Computed values

r2SCAN+rVV10 gives monoclinic Ca2I3Cl in C2/m, monoclinic an exfoliation energy of 8.1 meV/Å^2, an energy of exfoliation of 45 meV/atom, a monolayer E_vac − E_VBM of 7.04 eV and an E_vac − E_CBM (monolayer) of 2.63 eV.
r2SCAN+rVV10 predicts that trigonal Zr3SeCl7 in P3m1, trigonal has an exfoliation energy of 12.2 meV/Å^2, an energy of exfoliation of 50 meV/atom, an exfoliation energy from a more stable stacking of 12.5 meV/Å^2 and a ΔV_vac across the monolayer of 0.42 eV.
r2SCAN+rVV10 predicts that trigonal Nb3SI6Br in P3m1, trigonal has an exfoliation energy of 18.0 meV/Å^2, an energy of exfoliation of 80 meV/atom, a ΔV_vac across the monolayer of 0.87 eV, a layer thickness d (between outermost atomic centres) of 3.57 angstrom and a relaxation strain of the exfoliated layer of -0.2 %.
r2SCAN+rVV10 predicts that rhombohedral Pt2SbTe in R3m, rhombohedral has an exfoliation energy of 52.5 meV/Å^2, an energy of exfoliation of 178 meV/atom, a N(EF) of the monolayer of 0.44 per eV per atom, a ΔV_vac across the monolayer of 0.18 eV and a layer thickness d (between outermost atomic centres) of 3.88 angstrom.